DD-r2SCANH with spin-orbit coupling predicts that Cd(OH)Cl in P6₃mc, #186 has a computed energy gap of 5.5 eV. HSE06 predicts that In5SnSb3Te in P1 (remark: without spin-orbit coupling) has a computed energy gap of 0.2 eV.